Computed values

An O atom (bonded to 1 Ga and 2 Zn; 1.84 Å from the defect) at interstitial H (charge -1; as a hydroxyl; nearest metals Ga at 2.3 Å, In at 2.8 Å, In at 2.8 Å, In at 2.9 Å and Ga at 2.9 Å) in amorphous mixed oxide of indium, gallium and zinc in the atomic proportions 2:3:1 was studied in r2SCAN meta-GGA (remark: such values missed their lab check; a learned potential made the glass; metals trap two of the electrons, and in HSE06 such forms are almost never as stable as charge +1; includes a lasting rearrangement of the glass), where its ¹⁷O C_Q equals 4.95 MHz and its EFG asymmetry parameter η equals 0.66.
Within LAK on r2SCAN geometries, an O atom (bonded to 2 In and 2 Ga; 3.18 Å from the defect) at interstitial H (charge +1; as a hydroxyl; nearest metals Ga at 2.4 Å, Ga at 2.4 Å, Ga at 2.4 Å, In at 2.8 Å and In at 2.9 Å) in a-InGaO (In:Ga = 2:1) (remark: such values missed their lab check; a learned potential made the glass) is found to have a ¹⁷O C_Q of 1.57 MHz.
An O atom (bonded to 1 In and 2 Ga at 1.85 to 2.20 Å) in a-InGaO (In:Ga = 1:1) (sample 8, generated by quenching, no defect introduced) was studied in HSE06 on r2SCAN geometries (remark: such values missed their lab check; a learned potential made the glass), where its ¹⁷O C_Q equals 5.82 MHz.
An O atom (bonded to 3 In and 1 Ga; 3.98 Å from the defect) at interstitial H (charge -1; as H on metal; nearest metals Ga at 1.6 Å, In at 2.1 Å, Ga at 3.0 Å, Ga at 3.0 Å and Ga at 3.3 Å) in a-InGaO (In:Ga = 1:5) was studied in r2SCAN meta-GGA (remark: such values missed their lab check; a learned potential made the glass; usually not the lowest form at this charge), where its ¹⁷O C_Q equals -3.76 MHz and its EFG asymmetry parameter η equals 0.38.
Within HSE06 on r2SCAN geometries, an O atom (bonded to 2 Ga and 1 Zn; 2.90 Å from the defect) at an O vacancy holding one H (charge -1; as H on metal; the missing O was bonded to 2 Ga and 2 Zn; nearest metals Zn at 1.8 Å, Zn at 2.2 Å, Ga at 2.7 Å, Ga at 3.1 Å and Ga at 3.4 Å) in amorphous In-Ga-Zn oxide (In:Ga:Zn = 1:3:6) (remark: such values missed their lab check; a learned potential made the glass; it may ionize in a larger cell; metals trap two of the electrons, and in HSE06 such forms are almost never as stable as charge +1) is found to have a ¹⁷O C_Q of 5.32 MHz.
Within r2SCAN meta-GGA, an O atom (bonded to 4 In; to 3 In without the defect; 3.32 Å from the defect) at an O vacancy holding one H (charge +1; as H on metal; the missing O was bonded to 2 In and 1 Ga; nearest metals Ga at 2.0 Å, In at 2.3 Å, In at 2.7 Å, Zn at 3.7 Å and Ga at 3.8 Å) in amorphous mixed oxide of indium, gallium and zinc in the atomic proportions 10:1:1 (remark: such values missed their lab check; a learned potential made the glass) is found to have a ¹⁷O C_Q of 5.55 MHz and an EFG asymmetry parameter η of 0.69.
An O atom (neighbours In at 2.04 Å (which has 4 O), In at 2.11 Å (5 O), In at 2.30 Å (5 O), In at 2.35 Å (6 O); 2.62 Å from the defect) at an O vacancy holding one H (charge +1; as H on metal; the missing O was bonded to 3 In and 1 Zn; nearest metals In at 1.9 Å, In at 2.3 Å, In at 2.3 Å, Zn at 2.7 Å and In at 3.3 Å) in amorphous In-Zn oxide (In:Zn = 2:1) was studied in HSE06 on r2SCAN geometries (remark: such values missed their lab check; a learned potential made the glass), where its ¹⁷O C_Q equals -1.91 MHz and its EFG asymmetry parameter η equals 0.68.
Within r2SCAN meta-GGA, an O atom (of a hydroxyl; neighbours Ga at 1.93 Å (which has 4 O), In at 2.15 Å (5 O), In at 2.52 Å (6 O); H at 0.996 Å; 1.0 Å from the defect) at an O vacancy holding two H (charge +2; as one H on metal and a hydroxyl; the missing O was bonded to 3 In and 1 Ga; nearest metals In at 2.1 Å, In at 2.2 Å, Ga at 2.4 Å, In at 2.4 Å and Ga at 3.7 Å) in amorphous mixed oxide of indium, gallium and zinc in the atomic proportions 3:2:1 (remark: such values missed their lab check; a learned potential made the glass) is found to have a ¹⁷O C_Q of -4.44 MHz and an EFG asymmetry parameter η of 0.44.
An O atom (bonded to 3 In and 1 Ga; 3.83 Å from the defect) at an O vacancy holding two H (charge +2; as one H on metal and a hydroxyl; the missing O was bonded to 1 In and 2 Zn; nearest metals Zn at 1.9 Å, Zn at 2.0 Å, In at 2.1 Å, In at 3.3 Å and Ga at 3.4 Å) in amorphous mixed oxide of indium, gallium and zinc in the atomic proportions 3:1:2 was studied in LAK on r2SCAN geometries (remark: such values missed their lab check; a learned potential made the glass), where its ¹⁷O C_Q equals -2.46 MHz.
An O atom (bonded to 4 Zn; 3.14 Å from the defect) at an O vacancy (charge 0; the missing O was bonded to 1 In and 2 Zn; nearest metals Zn at 1.6 Å, Zn at 1.6 Å, In at 1.9 Å, Zn at 3.3 Å and Zn at 3.4 Å) in a-InZnO (In:Zn = 1:2) was studied in LAK on r2SCAN geometries (remark: such values missed their lab check; a learned potential made the glass), where its ¹⁷O C_Q equals 2.27 MHz.
An O atom (bonded to 3 Ga; 2.96 Å from the defect) at an O vacancy (charge 0; the missing O was bonded to 2 Ga and 1 Zn; nearest metals Ga at 1.7 Å, Zn at 1.7 Å, Ga at 2.4 Å, Ga at 3.2 Å and Ga at 3.5 Å) in amorphous Ga-Zn oxide (Ga:Zn = 2:1) was studied in LAK on r2SCAN geometries (remark: such values missed their lab check; a learned potential made the glass), where its ¹⁷O C_Q equals 5.11 MHz.
Within HSE06 on r2SCAN geometries, an O atom (bonded to 2 Ga and 1 Zn; 3.89 Å from the defect) at interstitial H (charge +1; as a hydroxyl; nearest metals Zn at 2.3 Å, Ga at 2.3 Å, Zn at 2.4 Å, Ga at 2.6 Å and Ga at 2.6 Å) in a-GaZnO (Ga:Zn = 1:1) (remark: such values missed their lab check; a learned potential made the glass; the sign means little, as η is near 1) is found to have a ¹⁷O C_Q of 4.77 MHz.
An O atom (bonded to 2 In and 1 Ga; 2.41 Å from the defect) at interstitial H (charge -1; as a hydroxyl; nearest metals Ga at 2.4 Å, Ga at 2.4 Å, Ga at 2.5 Å, In at 2.6 Å and Ga at 2.8 Å) in amorphous mixed oxide of indium, gallium and zinc in the atomic proportions 1:4:1 was studied in r2SCAN meta-GGA (remark: such values missed their lab check; a learned potential made the glass; metals trap two of the electrons, and in HSE06 such forms are almost never as stable as charge +1; includes a lasting rearrangement of the glass), where its ¹⁷O C_Q equals 5.15 MHz and its EFG asymmetry parameter η equals 0.28.
An O atom (bonded to 4 In at 2.14 to 2.19 Å) in amorphous In-Zn oxide (In:Zn = 5:1) (defect-free, quenched sample 5) was studied in HSE06 on r2SCAN geometries (remark: such values missed their lab check; a learned potential made the glass), where its ¹⁷O C_Q equals 1.50 MHz.
Within LAK on r2SCAN geometries, an O atom (bonded to 3 Ga; 3.20 Å from the defect) at interstitial H (charge -1; as H on metal; nearest metals Zn at 1.6 Å, Ga at 1.8 Å, Ga at 2.6 Å, Ga at 3.2 Å and In at 3.2 Å) in amorphous In-Ga-Zn oxide (In:Ga:Zn = 1:2:1) (remark: such values missed their lab check; a learned potential made the glass; usually not the lowest form at this charge; includes a lasting rearrangement of the glass) is found to have a ¹⁷O C_Q of 4.79 MHz.
Within r2SCAN meta-GGA, an O atom (bonded to 4 In at 2.10 to 2.22 Å) in amorphous mixed oxide of indium, gallium and zinc in the atomic proportions 4:1:1 (sample 7, generated by quenching, no defect introduced) (remark: such values missed their lab check; a learned potential made the glass; the sign means little, as η is near 1) is found to have a ¹⁷O C_Q of -2.11 MHz and an EFG asymmetry parameter η of 0.95.